Calculated properties

| Compound | Space group | Method | Result |
|---|---|---|---|
| NiMg$_6$CaO$_8$ | P4/mmm, tetragonal | r2SCAN+U | abs(C$_Q$) for Ni 27.0 MHz; highest ν$_{NQR}$(Ni) 13.5 MHz |
| Pt$_2$CeBaAs$_2$ | P$\bar{3}$m1, trigonal | r²SCAN | abs(C$_Q$) for As 108 MHz; highest ν$_{NQR}$(As) 54.1 MHz |
| K$_5$Rb$_2$O$_2$I$_3$ | I4/mmm, tetragonal | r2SCAN+rVV10 | abs(C$_Q$) for O 0.140 MHz; highest ν$_{NQR}$(O) 0.042 MHz |
| Cu$_2$GeF$_8$ | C2/m, monoclinic | r2SCAN+U+rVV10 | abs(C$_Q$) for Ge 16.6 MHz; highest ν$_{NQR}$(Ge) 2.56 MHz |
| Pt$_2$LaSr | Amm2, orthorhombic | r²SCAN | abs(C$_Q$) for La 13.9 MHz; highest ν$_{NQR}$(La) 2.69 MHz |
| Zn$_2$Mg$_6$Ca | P4/mmm, tetragonal | r²SCAN | abs(C$_Q$) for Zn 5.92 MHz; highest ν$_{NQR}$(Zn) 1.78 MHz |
| Rb2TaI2Br4 | Fmmm | r2SCAN+rVV10 | abs(C$_Q$) for Ta 1081 MHz; highest ν$_{NQR}$(Ta) 220 MHz; principal component of the electric field gradient at the iodine site 28.0 ×10²¹ V/m²; EFG asymmetry parameter η at the I site 0.24; abs(C$_Q$) for I 466 MHz; highest ν$_{NQR}$(I) 138 MHz |
| Pd$_2$CaBa | Amm2, orthorhombic | r²SCAN | abs(C$_Q$) for Ca 1.68 MHz; highest ν$_{NQR}$(Ca) 0.350 MHz |